Calculated properties

nickel iron vanadium oxide (NiFeVO4) (P4_122)
functional: r2SCAN+U
magnetization M: 0.14 μB per atom
measured: NiFeVO4 (spinel, Fd-3m): saturation moment per atom 0.1 μB (0 K)